At the DFT-PBEsol level, monoclinic RuGe2 [C2/m, No. 12] shows a bulk modulus of 162 GPa.